Compound, Symmetry, System, Method, Lowest optical phonon frequency at Γ (imaginary shown as negative) [cm^-1]
AlGa2NAs2, Imm2, under uniaxial strain of +2.25% in the [100] direction, GAM, 82.06
ZrSn2S4Se2, P3m1, P = 2 GPa, PET-OMat-S+D3(BJ) (machine-learned potential), 31.29